With rev-vdW-DF2, we obtain for ordered WGe$_{0.75}$Si$_{1.25}$ [Amm2] an electronic density of states near the Fermi level (within about 0.4 eV) of 0.186 states/eV per atom.
Calculations on Co1 Cs2 F6 [Fm$\bar{3}$m] with WC yield an electronic density of states near the Fermi level (within about 0.4 eV) of 0.484 states/eV per atom, a spin polarization P close to the Fermi level of -92.33 % and a largest on-site spin moment of 0.797 μ_B.
With DFT (PBEsol), we obtain for a B$_{N}$ center (next to 4 Ti and 2 Zr) in Mo1 N2 Ti2 Zr1 [P2/m] (1/8 substitution) an electronic density of states near the Fermi level (within about 0.4 eV) of 0.617 states/eV per atom.
With r2SCAN+rVV10, we obtain for a S$_{N}$ center (next to 1 Cr, 1 Ti and 4 W) in Cr2 N2 Ti1 W1 [P4mm] (1/8 substitution) an electronic density of states near the Fermi level (within about 0.4 eV) of 0.461 states/eV per atom.
Calculations on Al8 La1 Sc3 [Cm] with rev-vdW-DF2 yield an electronic density of states near the Fermi level (within about 0.4 eV) of 0.597 states/eV per atom.
Calculations on Al4 C4 Rh1 Ti7 [C2/m] (closely spaced impurity pair) with r2SCAN meta-GGA yield an electronic density of states near the Fermi level (within about 0.4 eV) of 0.400 states/eV per atom and a defect pairing energy (negative when pairing is favourable) of -0.762 eV.
Calculations on a neutral N interstitial in VHf2TaC4 [R-3m] (32-atom cell) with r2SCAN+SOC yield an electronic density of states near the Fermi level (within about 0.4 eV) of 0.307 states/eV per atom.
With rVV10, we obtain for a neutral V$_{S}$ center (site 3 of 6) in ordered HfS$_{1.2}$Se$_{0.4}$Te$_{0.4}$ [Cm] (30-site supercell) (remark: doubtful: it relaxed to a cell whose proportions differ from the given one's by over 8%) an electronic density of states near the Fermi level (within about 0.4 eV) of 0.358 states/eV per atom.
Calculations on a neutral V$_{Ni}$ center in Au1 Ni4 Sc1 [F$\bar{4}$3m] (24-site supercell) with DFT (PBEsol) yield an electronic density of states near the Fermi level (within about 0.4 eV) of 1.121 states/eV per atom, a spin polarization P close to the Fermi level of -16.21 %, a total magnetic moment per cell of 2.604 μ_B and a largest on-site spin moment of 0.251 μ_B.
Calculations on a Sb$_{V}$ center in Mg1 O4 V2 [I4$_1$/amd] (1/8 substitution) with r2SCAN meta-GGA (remark: doubtful) yield an electronic density of states near the Fermi level (within about 0.4 eV) of 0.286 states/eV per atom, a spin polarization P close to the Fermi level of 27.02 % and a total magnetic moment per cell of 3.059 μ_B.
With DFT (PBEsol), we obtain for a neutral V$_{Ga}$ center (site 3 of 5) in Ga12 Ti1 Y3 [P4/mmm] (32-site supercell) an electronic density of states near the Fermi level (within about 0.4 eV) of 0.409 states/eV per atom.
With HSE06 hybrid DFT, we obtain for an Al$_{Sn}$ center (site 4 of 4) in Au2 In1 Sn3 [P$\bar{6}$m2] (1/18 substitution) (remark: doubtful) an electronic density of states near the Fermi level (within about 0.4 eV) of 0.410 states/eV per atom.
With DFT-LDA, we obtain for a Bi$_{Pt}$ center (site 3 of 3) in Pt3 Se5 Te3 V1 [P3m1] (1/9 substitution) an electronic density of states near the Fermi level (within about 0.4 eV) of 0.446 states/eV per atom, a spin polarization P close to the Fermi level of 42.30 %, a total magnetic moment per cell of 4.29 μ_B and a largest on-site spin moment of 1.517 μ_B.
Calculations on Co3 Ge8 Ni1 [C2] with HSEsol yield an electronic density of states near the Fermi level (within about 0.4 eV) of 0.240 states/eV per atom.
Calculations on SrScAs [P4/nmm] with TM yield an electronic density of states near the Fermi level (within about 0.4 eV) of 0.914 states/eV per atom.
With r2SCAN meta-GGA, we obtain for an Au$_{Pt}$ center in As1 Lu1 Pt1 [P6$_3$/mmc] (1/12 substitution) an electronic density of states near the Fermi level (within about 0.4 eV) of 0.228 states/eV per atom.
With HSE06 hybrid DFT, we obtain for Cd3 Sn1 Te4 [Pm$\bar{3}$m] an electronic density of states near the Fermi level (within about 0.4 eV) of 0.149 states/eV per atom.
With optB86b-vdW+U, we obtain for O2 Sn1 V1 [R$\bar{3}$m] an electronic density of states near the Fermi level (within about 0.4 eV) of 0.115 states/eV per atom, a spin polarization P close to the Fermi level of 19.59 % and a largest on-site spin moment of 1.894 μ_B.
Calculations on a Sc$_{Ta}$ center in Co4 Rh1 Ta1 [F$\bar{4}$3m] (1/4 substitution) with r2SCAN+rVV10 yield an electronic density of states near the Fermi level (within about 0.4 eV) of 1.000 states/eV per atom, a spin polarization P close to the Fermi level of -57.63 %, a total magnetic moment per cell of 28.53 μ_B and a largest on-site spin moment of 1.875 μ_B.
With v2-sregTM, we obtain for an Ag$_{Ir}$ center (site 2 of 3) in Co1 Ir5 Rh4 [P4/mmm] (20% Ag doping) an electronic density of states near the Fermi level (within about 0.4 eV) of 1.149 states/eV per atom, a spin polarization P close to the Fermi level of -6.85 %, a total magnetic moment per cell of 2.25 μ_B and a largest on-site spin moment of 1.873 μ_B.
Calculations on a neutral In$_{i}$ center in In2 P1 Pt8 [P4/mmm] (33-site supercell) with mBEEF yield an electronic density of states near the Fermi level (within about 0.4 eV) of 0.333 states/eV per atom.
Calculations on a neutral V$_{Ta}$ center (site 1 of 5) in ordered Ta$_7$W$_{0.5}$Mo$_{0.5}$ [P4/mmm] (32-site supercell) with HSE06 hybrid DFT yield an electronic density of states near the Fermi level (within about 0.4 eV) of 0.934 states/eV per atom.
With vdW-DF2, we obtain for a neutral O$_{i}$ center in C1 Mo2 [Pnnm] (24-site supercell) (remark: doubtful: the average over energy may be far from the value at the Fermi level itself, and can even change the other way) an electronic density of states near the Fermi level (within about 0.4 eV) of 0.554 states/eV per atom.
With DFT (PBEsol), we obtain for Lu substituting for Eu in EuAu5 [P6/mmm] (1 in 6) an electronic density of states near the Fermi level (within about 0.4 eV) of 1.362 states/eV per atom, a spin polarization P close to the Fermi level of 74.45 %, a total magnetic moment per cell of 35.05 μ_B and a largest on-site spin moment of 6.818 μ_B.